Computed values

- Zn3Al (C2/m), +2% biaxial strain in the (010) plane, other dimensions held: HSE density of states within about 0.2 eV of the Fermi level 0.271 states/eV per atom, mean Fermi velocity 14.42 10⁵ m/s, mean in-plane stress, positive in tension 2.839 GPa
- rhombohedral Sc₂Ag₂C (scandium silver carbide) (R-3m): r²SCAN+D3(BJ)+SOC density of states within about 0.2 eV of the Fermi level 0.404 states/eV per atom